{"compound": "ZrAuIn2", "space_group": "P4/mmm", "method": "r2SCAN", "electron occupation of the 5p subshell per indium atom": 2.2, "mean energy of the filled indium 5p states measured from the Fermi level [eV]": -3.46}
{"compound": "BaAg(SeO3)2", "space_group": "C2/c", "method": "r2SCAN", "electron occupation of the 4d subshell per silver atom": 9.4, "centre of gravity of the occupied Ag 4d states with respect to the top of the valence band [eV]": -3.41, "electron occupation of the 5p subshell per barium atom": 6.0, "centre of gravity of the occupied Ba 5p states with respect to the top of the valence band [eV]": -10.89, "electron occupation of the 4p subshell per selenium atom": 2.1, "centre of gravity of the occupied Se 4p states with respect to the top of the valence band [eV]": -5.23}
{"compound": "In5Br3Cl2", "space_group": "C2/m", "method": "r2SCAN+rVV10", "electron occupation of the 5s subshell per indium atom": 1.8, "centre of gravity of the occupied In 5s states with respect to the top of the valence band [eV]": -3.01, "electron occupation of the 5p subshell per indium atom": 0.9, "electron occupation of the 4p subshell per bromine atom": 5.3, "centre of gravity of the occupied Br 4p states with respect to the top of the valence band [eV]": -2.86, "electron occupation of the 3p subshell per chlorine atom": 5.4}
{"compound": "ZnInGa4", "space_group": "C2/m", "method": "r2SCAN", "electron occupation of the 3d subshell per zinc atom": 9.9, "mean energy of the filled zinc 3d states measured from the Fermi level [eV]": -7.83, "electron occupation of the 5s subshell per indium atom": 1.2, "mean energy of the filled indium 5s states measured from the Fermi level [eV]": -4.60, "electron occupation of the 5p subshell per indium atom": 1.6, "mean energy of the filled indium 5p states measured from the Fermi level [eV]": -4.07}
{"compound": "LaInAl3", "space_group": "Imma", "method": "r2SCAN", "electron occupation of the 5d subshell per lanthanum atom": 2.5, "mean energy of the filled lanthanum 5d states measured from the Fermi level [eV]": -2.20, "electron occupation of the 4f subshell per lanthanum atom": 0.1, "mean energy of the filled lanthanum 4f states measured from the Fermi level [eV]": -1.40, "electron occupation of the 5s subshell per indium atom": 1.1, "mean energy of the filled indium 5s states measured from the Fermi level [eV]": -5.43}
{"compound": "Ba3Ga4Sn7", "space_group": "C2/m", "method": "r2SCAN", "electron occupation of the 5s subshell per tin atom": 1.5, "mean energy of the filled tin 5s states measured from the Fermi level [eV]": -7.05, "electron occupation of the 5p subshell per tin atom": 2.7, "mean energy of the filled tin 5p states measured from the Fermi level [eV]": -2.91}
{"compound": "MnRhCuAu", "space_group": "I-4m2", "method": "r2SCAN", "electron occupation of the 5d subshell per gold atom": 9.7, "mean energy of the filled gold 5d states measured from the Fermi level [eV]": -5.04}
{"compound": "ZrPd8In2", "space_group": "C2/m", "method": "r2SCAN", "electron occupation of the 5p subshell per indium atom": 2.0, "mean energy of the filled indium 5p states measured from the Fermi level [eV]": -3.64}
{"compound": "Hf2Al3", "space_group": "P4/m", "method": "r2SCAN", "electron occupation of the 5d subshell per hafnium atom": 3.3, "mean energy of the filled hafnium 5d states measured from the Fermi level [eV]": -2.06, "electron occupation of the 3p subshell per aluminum atom": 2.2, "mean energy of the filled aluminum 3p states measured from the Fermi level [eV]": -3.23}
{"compound": "TlAcMnSe3", "space_group": "P21/m", "method": "r2SCAN+rVV10", "electron occupation of the 5f subshell per actinium atom": 0.5, "centre of gravity of the occupied Ac 5f states with respect to the top of the valence band [eV]": -2.28, "electron occupation of the 4p subshell per selenium atom": 4.7, "centre of gravity of the occupied Se 4p states with respect to the top of the valence band [eV]": -1.98}
{"compound": "Y4GaSbTe2", "space_group": "P2/m", "method": "r2SCAN+rVV10", "electron occupation of the 5p subshell per tellurium atom": 4.6, "mean energy of the filled tellurium 5p states measured from the Fermi level [eV]": -3.78}
{"compound": "CoPt4", "space_group": "R-3m", "method": "r2SCAN", "electron occupation of the 3d subshell per cobalt atom": 7.6, "mean energy of the filled cobalt 3d states measured from the Fermi level [eV]": -2.67, "electron occupation of the 5d subshell per platinum atom": 9.0, "mean energy of the filled platinum 5d states measured from the Fermi level [eV]": -3.52}
{"compound": "ZrIn", "space_group": "P4/mmm", "method": "r2SCAN", "electron occupation of the 4d subshell per zirconium atom": 3.1, "mean energy of the filled zirconium 4d states measured from the Fermi level [eV]": -1.57, "electron occupation of the 5s subshell per indium atom": 1.1, "mean energy of the filled indium 5s states measured from the Fermi level [eV]": -6.16, "electron occupation of the 5p subshell per indium atom": 2.3, "mean energy of the filled indium 5p states measured from the Fermi level [eV]": -2.78}
{"compound": "NiGa2O4", "space_group": "Imma", "method": "r2SCAN+U", "electron occupation of the 3d subshell per nickel atom": 8.2, "centre of gravity of the occupied Ni 3d states with respect to the top of the valence band [eV]": -2.58, "electron occupation of the 4s subshell per gallium atom": 0.5, "centre of gravity of the occupied Ga 4s states with respect to the top of the valence band [eV]": -6.70, "electron occupation of the 4p subshell per gallium atom": 0.7, "centre of gravity of the occupied Ga 4p states with respect to the top of the valence band [eV]": -4.69}
{"compound": "C16H20O", "space_group": "P21", "method": "r2SCAN+rVV10", "electron occupation of the 2p subshell per carbon atom": 2.9, "centre of gravity of the occupied C 2p states with respect to the top of the valence band [eV]": -4.32, "electron occupation of the 1s subshell per hydrogen atom": 0.7, "centre of gravity of the occupied H 1s states with respect to the top of the valence band [eV]": -5.01, "electron occupation of the 2p subshell per oxygen atom": 4.8, "centre of gravity of the occupied O 2p states with respect to the top of the valence band [eV]": -4.12}
{"compound": "RbNaSnF6", "space_group": "Pbcn", "method": "r2SCAN", "electron occupation of the 2p subshell per fluorine atom": 5.7, "centre of gravity of the occupied F 2p states with respect to the top of the valence band [eV]": -1.00}
{"compound": "Na2TlAgBr6", "space_group": "R3", "method": "r2SCAN+rVV10", "electron occupation of the 6s subshell per thallium atom": 1.2, "centre of gravity of the occupied Tl 6s states with respect to the top of the valence band [eV]": -5.99, "electron occupation of the 6p subshell per thallium atom": 1.4, "electron occupation of the 4d subshell per silver atom": 9.9, "centre of gravity of the occupied Ag 4d states with respect to the top of the valence band [eV]": -2.23, "electron occupation of the 4p subshell per bromine atom": 5.5}
{"compound": "LuUO4", "space_group": "R-3m", "method": "r2SCAN+U", "electron occupation of the 5d subshell per lutetium atom": 1.1, "centre of gravity of the occupied Lu 5d states with respect to the top of the valence band [eV]": -4.28, "electron occupation of the 4f subshell per lutetium atom": 14, "centre of gravity of the occupied Lu 4f states with respect to the top of the valence band [eV]": -3.49, "electron occupation of the 6d subshell per uranium atom": 1.5, "centre of gravity of the occupied U 6d states with respect to the top of the valence band [eV]": -5.05}
{"compound": "LaYPdSe3", "space_group": "P21/m", "method": "r2SCAN", "electron occupation of the 4p subshell per selenium atom": 4.6, "centre of gravity of the occupied Se 4p states with respect to the top of the valence band [eV]": -3.33}
{"compound": "La4SiBiTe2", "space_group": "P2/m", "method": "r2SCAN+rVV10", "electron occupation of the 5d subshell per lanthanum atom": 2.0, "electron occupation of the 4f subshell per lanthanum atom": 0.2, "mean energy of the filled lanthanum 4f states measured from the Fermi level [eV]": -1.87, "electron occupation of the 3p subshell per silicon atom": 3.1, "mean energy of the filled silicon 3p states measured from the Fermi level [eV]": -1.33, "electron occupation of the 6s subshell per bismuth atom": 1.5}
{"compound": "C2H3AgN4", "space_group": "C2/c", "method": "r2SCAN+rVV10", "electron occupation of the 1s subshell per hydrogen atom": 0.6, "centre of gravity of the occupied H 1s states with respect to the top of the valence band [eV]": -4.98}
{"compound": "AgAsS3", "space_group": "Pnma", "method": "r2SCAN+rVV10", "electron occupation of the 4d subshell per silver atom": 9.8, "centre of gravity of the occupied Ag 4d states with respect to the top of the valence band [eV]": -3.49, "electron occupation of the 4s subshell per arsenic atom": 1.7, "centre of gravity of the occupied As 4s states with respect to the top of the valence band [eV]": -11.13, "electron occupation of the 4p subshell per arsenic atom": 2.8, "electron occupation of the 3p subshell per sulfur atom": 4.4}
{"compound": "Mn2Ni9Zn", "space_group": "P4/mmm", "method": "r2SCAN", "electron occupation of the 3d subshell per manganese atom": 5.7, "mean energy of the filled manganese 3d states measured from the Fermi level [eV]": -2.56, "electron occupation of the 3d subshell per nickel atom": 8.8, "mean energy of the filled nickel 3d states measured from the Fermi level [eV]": -2.03, "electron occupation of the 3d subshell per zinc atom": 10, "mean energy of the filled zinc 3d states measured from the Fermi level [eV]": -7.27}
{"compound": "Rb2PdCrS4", "space_group": "Fddd", "method": "r2SCAN+rVV10", "electron occupation of the 3p subshell per sulfur atom": 4.6, "centre of gravity of the occupied S 3p states with respect to the top of the valence band [eV]": -3.25}